DFT results

[PBEsol on HSE06 geometries] 4H-CSi, Be dopant on a C site (Be_C), 4H polytype, charge +3, spin 1/2, on the quasi-cubic site of C, about C1 symmetry, nucleus: Si with 3 C at 1.85 to 1.88 Å, with the most spin (remark: the isotropic part lacks core polarization): isotropic ²⁹Si hyperfine coupling a = -129 MHz, axial ²⁹Si hyperfine coupling b (A∥ = a + 2b) = -22.8 MHz